DFT results

Calculations on one Xe atom in GeS2 (amorphous) (most favorable site in one cell, center to nearest glass atom 3.81 Å before insertion, shortest contact after insertion 3.88 Å for Xe–S, no thermal motion) with r2SCAN+rVV10 (remark: a learned potential made the glass) yield a QTAIM charge of Xe of 0.01 e, a maximum host-atom displacement of 0.10 angstrom and a host strain energy of 0.01 eV.